DFT results

We ran PBEsol on a (1 1 0)-oriented B2 HfCo surface (Pm-3m, No. 221) (t_film = 13.2 Å) (remark: not the ground state) and found that its magnetic moment is 0.15 μB per atom.

We ran PBE on orthorhombic MnFe3 (Cmmm, No. 65) and found that its magnetic moment is 1.82 μB per atom.

We ran WC on a (110)-oriented film of CoAgAl2 (ca. 8 Å thick, in the ordered crystal's own setting) and found that its magnetic moment is 0.02 μB per atom.

When a (0 1 0)-oriented orthorhombic CoFe surface (Cmmm, No. 65) (t_film = 4.0 Å) is calculated with RPBE, the magnetic moment is 2.36 μB per atom.

We ran PBE on the (001) surface of CoS2 (Pa-3) (10.8 Å film) and found that its magnetic moment is 0.00 μB per atom.

When cubic Pb2NiWO6 (Fm-3m, No. 225) is calculated with SCAN, the magnetic moment is 0.20 μB per atom.

When a (1 1 0)-oriented tetragonal MnFePtCo surface (P4mm, No. 99) (t_film = 4.0 Å) is calculated with PBEsol, the magnetic moment is 2.20 μB per atom.

When a (110) film of MnRh (about 8 Å thick, with Fe for the outermost Mn) is calculated with revPBE, the magnetic moment is 1.96 μB per atom.

We ran PBEsol on a (100)-oriented film of Pt2Pd3 (around 8 Å thick, {211} surface in the parent cubic setting, substitutional Ru on the outermost Pd sites) and found that its magnetic moment is 0.35 μB per atom.

We ran LDA+U on tetragonal VF2 (P42/mnm, No. 136) and found that its magnetic moment is 1.00 μB per atom.

We ran PBEsol on a (001)-oriented film of Co (thickness ≈ 14 Å) and found that its magnetic moment is 1.65 μB per atom.

When orthorhombic TaTi2NbO8 (Pmmm, No. 47) is calculated with r2SCAN, the magnetic moment is 0.14 μB per atom.

When a sheet of Hf2VSe6 (C2/m) (1 layer) is calculated with PBE+D3(BJ), the magnetic moment is 0.13 μB per atom.

When a (1 1 0)-oriented cubic MnCoNi2 surface (F-43m, No. 216) (t_film = 7.9 Å) is calculated with PBEsol, the magnetic moment is 1.63 μB per atom.

We ran PBEsol on a (1 0 0)-oriented monoclinic Co2InSb surface (P21, No. 4) (t_film = 4.9 Å) and found that its magnetic moment is 0.58 μB per atom.

We ran optB86b-vdW on a two-dimensional (2D) nanosheet of CdI2-type VTe2 (2 ML) and found that its magnetic moment is 0.15 μB per atom.

When the (110) surface of Fe2CoAl (P4/mmm) (7.7 Å film) is calculated with PBE, the magnetic moment is 1.55 μB per atom.

When a (11-20)-oriented trigonal RuCoNi surface (P3m1, No. 156) (t_film = 3.9 Å) is calculated with PBE, the magnetic moment is 0.93 μB per atom.

When orthorhombic CoNiCu2 (Pmmm, No. 47) is calculated with PBEsol, the magnetic moment is 0.51 μB per atom.

We ran PBE on spinel MnRh2O4 (remark: not the ground state) and found that its magnetic moment is 0.71 μB per atom.

When a (10-10)-oriented trigonal MnNiTe2 surface (P-3m1, No. 164) (t_film = 10.5 Å) is calculated with PBE, the magnetic moment is 0.86 μB per atom.

When a (1 1 0)-oriented orthorhombic TiCoCu2 surface (Pmmm, No. 47) (t_film = 4.3 Å) is calculated with LDA (remark: doubtful), the magnetic moment is 0.08 μB per atom.

We ran PBEsol on a (1 0 0)-oriented tetragonal NaMnP surface (P4/nmm, No. 129) (t_film = 7.4 Å) and found that its magnetic moment is 0.66 μB per atom.

When tetragonal SrBaRhO4 (I4mm, No. 107) is calculated with PBEsol (remark: doubtful), the magnetic moment is 0.07 μB per atom.

When a (10-10)-oriented hcp Ni surface (t_film = 12.9 Å) is calculated with r2SCAN, the magnetic moment is 0.74 μB per atom.

We ran LDA on a two-dimensional (2D) nanosheet of VSnSe2S2 and found that its magnetic moment is 0.00 μB per atom.

When a (0 0 1)-oriented bcc Fe surface (Im-3m, No. 229) (t_film = 5.7 Å) is calculated with PBE, the magnetic moment is 2.74 μB per atom.

When a (1 1 0)-oriented orthorhombic Fe2CoNiB2 surface (Fmm2, No. 42) (t_film = 7.1 Å) is calculated with PBEsol, the magnetic moment is 0.89 μB per atom.

When a (0001)-oriented film of Ru2Ir (around 13 Å thick, {111} surface in the parent cubic setting, substitutional Fe on the outermost Ru sites) is calculated with RPBE, the magnetic moment is 0.95 μB per atom.

We ran WC on a (001)-oriented film of TiAu2 (around 13 angstroms thick, outermost gold swapped out for mercury) (remark: doubtful) and found that its magnetic moment is 0.17 μB per atom.

When a (1 0 0)-oriented rutile VO2 surface (P42/mnm, No. 136) (t_film = 9.1 Å) is calculated with r2SCAN+rVV10, the magnetic moment is 0.33 μB per atom.

When the (001) surface of Fe2Mn (I4/mmm) (10.6 Å film) is calculated with PBEsol (remark: doubtful), the magnetic moment is 0.82 μB per atom.